Computed values

## wurtzite GaN (space group P63mc), Cr on Ga's site, charge +1, 2 unpaired electrons, no free-carrier scattering, 1e20 defects/cm³
HSE06 (partly with r2SCAN force constants) + T-matrix and Boltzmann transport results
remark: the same calculation in r2SCAN missed its lab check on dopants that give free carriers; the defect's scattering is probably a little low; leaves out scattering by the defect's spin or reorientation; the change in the bonds probably reaches beyond the atoms calculated; from a small supercell, whose images affect the defect strongly
300 K lattice thermal conductivity k⊥c: 194 W/(m K)
c-axis lattice thermal conductivity κL at 300 K: 185 W/(m K)

## beta-Ga2O3 (space group C2/m), La on Ga's site, octahedral Ga site, neutral, 1e20 defects/cm³, axes b < c < a
HSE06 (partly with r2SCAN force constants) + T-matrix and Boltzmann transport results
remark: the same calculation in r2SCAN missed its lab check
lattice thermal conductivity along the a axis at 300 K: 8.93 W/(m K)
phonon thermal conductivity in the b direction at 300 K: 14.3 W/(m K)
phonon thermal conductivity normal to the (001) plane at 300 K: 11.6 W/(m K)

## 3C-SiC (space group F-43m), Ti on C's site, charge +2, Ti relaxed off the site, like an interstitial beside a vacancy, no free-carrier scattering, 1e20 defects/cm³
r2SCAN + T-matrix and Boltzmann transport results
remark: this method missed its lab check on dopants that give free carriers; the defect's scattering is probably a little low; may not be converged in the phonon mesh
κ_lat at 300 K with the defect modeled as a pure force-constant perturbation: 212 W/(m K)

## GaP, point defect H_{i}, 1×10²⁰ cm⁻³ of defects in the -1 charge state, neglecting phonon-carrier scattering
r2SCAN + T-matrix and Boltzmann transport results
remark: this method missed its lab check on dopants that give free carriers; the defect's scattering is probably a little low; may not be converged in the phonon mesh
lattice thermal conductivity at 300 K with defect scattering from force-constant changes only (defect mass neglected): 38.2 W/(m K)

## C (space group Fd-3m, no. 227), point defect F_{C}, 1 × 10²⁰ cm⁻³ defects in the +2 charge state, 1 unpaired electron each, excluding scattering by free carriers
PBEsol (partly with r2SCAN force constants) + T-matrix and Boltzmann transport results
remark: the same calculation in r2SCAN missed its lab check on dopants that give free carriers; leaves out scattering by the defect's spin or reorientation; from a small supercell, whose images affect the defect strongly; rough, as a distortion around the defect is nearly unstable; rough, as it relaxed to another structure than r2SCAN's; that move may be an artifact of one k-point
κph at 300 K for a 20 nm phonon-boundary scattering length: 62.8 W/(m K)
κph at 300 K for a 100 nm phonon-boundary scattering length: 166 W/(m K)
κph at 300 K for a 1000 nm phonon-boundary scattering length: 326 W/(m K)

## zinc-blende GeSi, point defect Ru_{Si}, ordered structure, neutral charge state, defect concentration 1×10²⁰ cm⁻³
HSE06 (partly with r2SCAN force constants) + T-matrix and Boltzmann transport results
remark: the same calculation in r2SCAN missed its lab check; from a small supercell, whose images affect the defect strongly; the real, disordered material conducts heat much less well
lattice thermal conductivity at 300 K with defect scattering from the mass difference only: 70.2 W/(m K)
κ_lat at 300 K with the defect modeled as a pure force-constant perturbation: 88.4 W/(m K)

## AsGa, point defect Be_{Ga}, 1×10²⁰ cm⁻³ of defects in the -1 charge state, neglecting phonon-carrier scattering
PBEsol (partly with r2SCAN force constants) + T-matrix and Boltzmann transport results
remark: the same calculation in r2SCAN missed its lab check on dopants that give free carriers; the defect's scattering is probably a little low
κph at 300 K for a 20 nm phonon-boundary scattering length: 5.29 W/(m K)
κph at 300 K for a 100 nm phonon-boundary scattering length: 10.9 W/(m K)
κph at 300 K for a 1000 nm phonon-boundary scattering length: 20.3 W/(m K)

## GaInO4Zn (space group R3m, no. 160), point defect Zr_{Ga}, orientationally averaged, ordered configuration, 1×10²⁰ cm⁻³ defects in the +1 charge state, without scattering by free carriers
r2SCAN + T-matrix and Boltzmann transport results
remark: this method missed its lab check on dopants that give free carriers; the defect's scattering is probably a little low; the real, disordered material conducts heat much less well
κ_lat at 300 K with the defect modeled as a pure force-constant perturbation: 23.7 W/(m K)